First-principles data

RbBiS<sub>2</sub> [No. 166] was studied in G₀W₀@r2SCAN (with r2SCAN's spin-orbit coupling added), where its calculated spin-orbit-corrected G0W0 minimum direct gap equals 2.09 eV and its calculated ΔE<sub>g</sub> (direct minus fundamental, SOC-corrected G0W0) equals 0.36 eV.